PBEsol ΔSCF on r2SCAN+rVV10 geometries predicts that an I atom (bonded to Ti, and to Ni of the surface; one of 2 alike) of intact adsorbed TiI4 on clean (010) face of orthorhombic NiSi (Pnma, shortest axis b) (surface concentration Γ = 0.89 nm⁻²) (remark: not checked against measurements; the thin slab distorts; the surface is metastable, as it has a lower form; partly dissociated, with a bond stretched by over 18%; at best metastable, as a reacted form is lower) has a core-level I 3d5/2 binding-energy shift (relative to I bonded to Ti in gaseous titanium tetraiodide, after adding the adsorbate-free surface's work function) of -2.23 eV.